Q: What does revTPSS give for Al2B4AsP3Sb2 in Cm (remark: doubtful: it includes the strain energy of another functional's geometry)?
A: The E_mix (ref. AlB2P2Sb and AlB2As2Sb, both P3m1) is -24.54 meV atom⁻¹.

Q: What does r2SCANh give for AlB2AsPSb in Cm, no. 8?
A: The E_mix (ref. AlB2P2Sb and AlB2As2Sb, both P3m1) is 0.917 meV atom⁻¹.